Calculated properties

elementary step RhCl(CO)$_2$* → RhCl(CO)* + CO* on RhAl(110) (Al/Rh termination) precovered with 5.9 Cl per nm², 1.01 nm² cell by harmonic transition-state theory on r²SCAN+rVV10//rev-vdW-DF2 (remark: the same calculation in rev-vdW-DF2 missed its lab check on clean surfaces' barriers; an adsorbed state may be short-lived; may be too fast, as any rise to the separated fragments isn't counted) → log10 of the forward rate constant in s⁻¹ at 200 °C 5.1, log10 of the forward rate constant in s⁻¹ at 300 °C 6.3, log10 of the forward rate constant in s⁻¹ at 400 °C 7.2
alpha-aluminium oxide, Pd$_{Al}$, charge -2, spin 1/2, about C1 symmetry, nucleus: O with 3 Al at 1.78 to 1.89 Å and 1 Pd at 2.07 Å, 2.07 Å from the atom with the most spin by DD-PBE0 on HSE06 geometries → Fermi contact hyperfine coupling a$_{iso}$ of ¹⁷O -41.2 MHz, ¹⁷O dipolar hyperfine coupling T (A∥ = a$_{iso}$ + 2T) -11.1 MHz, nuclear quadrupole coupling constant of ¹⁷O 1.59 MHz, atomic spin population (Voronoi partitioning) 0.061 electrons
amorphous Ga2O3, Ga atom (bonded to 4 O; 3.41 Å from the defect) at an O vacancy holding one H (charge +1; as H on metal; the missing O was bonded to 3 Ga; nearest metals Ga at 2.0 Å, Ga at 2.0 Å, Ga at 2.2 Å, Ga at 3.1 Å and Ga at 3.3 Å) by r2SCAN (remark: such values missed their lab check; a learned potential made the glass) → ⁷¹Ga quadrupolar coupling constant C_Q 19.8 MHz, η$_Q$ 0.79
bulkward diffusion of O at C54-phase TiSi$_2$(131) (Si/Ti termination), axes a < b < c, the most weakly bound atom of an adsorbed layer of 9.5 O atoms/nm² (7 per cell), with the others left on the surface, from its most stable site up to 2.15 Å deep to that 2.15 to 4.3 Å deep by r²SCAN+rVV10 on rescaled rev-vdW-DF2 geometries (remark: not checked against measurements; a lower route may have been missed; not the effective barrier, as the route passes a lower minimum that would trap the atom) → energy of the saddle point relative to the starting site, without zero-point energy 2.48 eV